DFT results

According to PBEsol+DMFT, niobium substituting for vanadium (Nb_{V}) in Ti3VC2N2 in P4/mmm (1 in 4) has a largest lasting moment of a d shell in the paramagnet of 0.339 μB and a largest instantaneous moment of a d shell of 1.778 μB.